Computed values

| crystal | space group | case | functional | result |
|---|---|---|---|---|
| Ba3Y2Hf2Si16N28 | P3m1 | interstitial He | r²SCAN | He binding energy (one added atom) -0.08 eV; relaxation volume of one He interstitial 0.2 Å^3; change in total magnetic moment of the cell on adding one He atom 0.00 Bohr magnetons |
| ScBr₂(0001) surface | P6₃/mmc | - | r2SCAN+D4 | surface formation energy 0.10 J/m2 |